Q: What does TM give for Au substituting for Pd in SrPd4In [F-43m] (1 in 16) (remark: doubtful: it includes the strain energy of another functional's geometry)?
A: The energy of substitution is 0.01 eV.

Task: estimate the HISS result for the (110) surface plane of Sc$_3$PdAg$_2$ [P4/mmm] (9.4 Å slab).
Answer: electronic DOS in a window of about ±0.2 eV centered on the Fermi energy 0.664 states/eV per atom

Task: estimate the DFT (PBEsol) result for V$_\text{Cu}^{0}$ in YCu$_2$Ga$_2$ [I4/mmm] (supercell size: 25 atoms).
Answer: electronic DOS in a window of about ±0.4 eV centered on the Fermi energy 0.532 states/eV per atom

Q: What does DFT-LDA give for the (11-20) surface of YHfP2 [R-3m] (7.6 Å film)?
A: The work function Φ is 3.98 eV.

Q: What does r2SCAN meta-GGA give for Sn$_\text{Sb}$ (next to 1 Al, 2 Ga and 1 In) in InGa$_4$AlSb$_6$ [P2] (site fraction 1/24)?
A: The theoretical largest gap near E$_F$ is 0.410 eV and the theoretical electronic gap between occupied and empty levels is 0.000 eV.

Task: estimate the HSE06 hybrid DFT result for LaAgF4 [P4/mmm].
Answer: heat of formation -3.25 eV/atom

Task: estimate the r2SCAN meta-GGA result for Nb$_3$Co$_8$Al [P3m1].
Answer: electronic DOS in a window of about ±0.4 eV centered on the Fermi energy 1.059 states/eV per atom, spin polarization around the Fermi energy -29.87 % and maximum site-projected spin moment 1.784 μB

Q: What does HISS give for Nb$_\text{Hf}$ (site 1 of 2) in Hf$_2$ZrTaS$_8$ [P2/m] (site fraction 1/4)?
A: The electronic DOS in a window of about ±0.4 eV centered on the Fermi energy is 0.298 states/eV per atom.

Task: estimate the HSE12s result for Mn [Cmcm].
Answer: electronic DOS in a window of about ±0.4 eV centered on the Fermi energy 0.691 states/eV per atom

Q: What does r²SCAN50 give for V$_\text{Ba}^{0}$ (next to 3 Ge and 1 Si) in ordered Ba$_2$Si$_{0.5}$Ge$_{0.5}$ [R$\bar{3}$m] (supercell size: 24 atoms) (remark: doubtful)?
A: The net magnetic moment of the simulation cell (spin only) is 2 μB and the maximum site-projected spin moment is 0.369 μB.

Q: What does HSE06 hybrid DFT give for the (11$\bar{2}$0) surface plane of CrIr [P$\bar{6}$m2] (6.6 Å slab) (remark: doubtful: it includes the strain energy of another functional's geometry)?
A: The surface energy σ is 3.14 J/m².

Q: What does DFT (PBEsol) give for Ti substituting for Ta in D022 TaPd3 [I4/mmm] (1 in 9)?
A: The energy of substitution is -0.59 eV.

Q: What does HSE06 hybrid DFT give for Al$_\text{Si}^{0}$ (4-fold site) in Y$_2$Ni$_4$AlSi$_3$ [P$\bar{4}$m2] (supercell size: 30 atoms)?
A: The electronic DOS in a window of about ±0.4 eV centered on the Fermi energy is 0.471 states/eV per atom.

Q: What does r2SCAN meta-GGA give for the (010) surface plane of Ti$_3$Ir$_2$NiInAl$_2$ [Amm2] (6.2 Å slab)?
A: The electronic DOS in a window of about ±0.2 eV centered on the Fermi energy is 1.028 states/eV per atom.

Task: estimate the HSE06 hybrid DFT result for the (11$\bar{2}$0) surface plane of Ba$_2$AuP [R3m] (4.6 Å slab).
Answer: electron affinity χ 1.64 eV

Q: What does mBEEF give for a neutral Si vacancy (site 2 of 3) in a sheet of SiAs (36-atom cell)?
A: The electron affinity χ is 4.86 eV.

Task: estimate the HSE06 hybrid DFT result for the (110) surface plane of HfNb$_2$CN$_2$ [I4mm] (8.9 Å slab).
Answer: theoretical band-gap energy 0.00 eV

Q: What does DFT (PBEsol) give for TaVB$_3$ [Cmcm]?
A: The bulk modulus K is 305 GPa.

Q: What does PET-OMat-S (machine-learned potential) give for the (111) surface of CuSn2 [Fm-3m] (14.8 Å film)?
A: The surface energy σ is 0.45 J/m².

Task: estimate the HSE06 hybrid DFT result for Pd$_3$AgCu$_2$ [P$\bar{3}$m1].
Answer: electronic DOS in a window of about ±0.2 eV centered on the Fermi energy 0.318 states/eV per atom

Task: estimate the SG4 result for the (10$\bar{1}$0) surface plane of ScAu$_5$ [P$\bar{6}$2m] (8.6 Å slab).
Answer: theoretical band-gap energy 0.00 eV

When Cr3C2 (orthorhombic, Pnma) is measured, the formation enthalpy is -87.8 kJ/mol (298 K).
Task: estimate the MACE-MPA-0 (machine-learned potential) result for Cr$_3$C$_2$ [R$\bar{3}$c].
Answer: heat of formation -0.11 eV/atom

Task: estimate the MS2 result for Ti$_3$Te [Pm$\bar{3}$n].
Answer: electronic DOS in a window of about ±0.4 eV centered on the Fermi energy 1.307 states/eV per atom

Q: What does r2SCAN meta-GGA give for ordered ScTe$_{0.75}$Se$_{0.25}$ [C2/m]?
A: The mean bond length at the Te site for 6-fold coordination is 2.946 Å and the mean bond length at the Se site for 6-fold coordination is 2.788 Å.

Q: What does DFT (PBEsol) give for FeCoB$_2$ [Amm2]?
A: The electronic DOS in a window of about ±0.4 eV centered on the Fermi energy is 0.755 states/eV per atom, the spin polarization around the Fermi energy is -16.31 % and the maximum site-projected spin moment is 0.800 μB.

Task: estimate the vdW-DF-C09 result for the (010) surface plane of MgPd$_3$P [P2$_1$/m] (3.9 Å slab).
Answer: theoretical band-gap energy 0.00 eV

Q: What does DFT (PBEsol) give for Si$_\text{Sn}^{0}$ (site 2 of 2) in Sn$_2$Si$_5$CGe$_6$ [P1] (supercell size: 28 atoms)?
A: The average displacement of first-nearest-neighbor atoms away from the defect site is -0.205 Å and the displacement d$_{max}$ of the most displaced host atom is 0.398 Å.

Task: estimate the PET-OMAD-S (machine-learned potential) result for Ta$_\text{Mo}$ in Ti$_2$WMoC$_3$ [P1] (site fraction 1/4).
Answer: energy of substitution -0.69 eV

Task: estimate the DFT (PBEsol) result for TiNb5Ni9 [Cm].
Answer: mean atomic volume 13.1 Å3/atom

Q: What does DFT-LDA give for BiTeSe4 [P-1]?
A: The electronic DOS in a window of about ±0.4 eV centered on the Fermi energy is 0.546 states/eV per atom.

Task: estimate the HISS result for S$_\text{Br}$ in KSrBrI$_2$ [Cmcm] (doped with 25% sulfur).
Answer: theoretical largest gap near E$_F$ 2.707 eV, theoretical electronic gap between occupied and empty levels 2.440 eV, net magnetic moment of the simulation cell (spin only) 1 μB and maximum site-projected spin moment 0.807 μB

Task: estimate the r2SCAN meta-GGA result for the (110) surface plane of TaPtZn$_2$ [P4mm] (4.0 Å slab) (remark: doubtful).
Answer: electronic DOS in a window of about ±0.2 eV centered on the Fermi energy 0.647 states/eV per atom